Task: estimate the Meep, on r2SCAN with the gap of HSE06 result for OsPtSb₂TaY (Pmn2₁).
Answer: wire-grid extinction ratio at 365 nm 59.0 dB and wire-grid transmittance at 365 nm 59 %

Q: What does Meep, on r2SCAN+U with the gap of HSE06 give for CrMn₂O₆ (P4₂/mnm)?
A: The wire-grid extinction ratio at 365 nm is 14.0 dB and the wire-grid transmittance at 365 nm is 75 %.

Q: What does Meep, on r2SCAN+rVV10 give for CdLi₂Si (P6₃/mmc)?
A: The wire-grid extinction ratio at 365 nm is 38.5 dB and the wire-grid transmittance at 365 nm is 64 %.

Task: estimate the Meep, on r2SCAN result for CRe₂ (R3m).
Answer: wire-grid extinction ratio at 365 nm 38.9 dB and wire-grid transmittance at 365 nm 63 %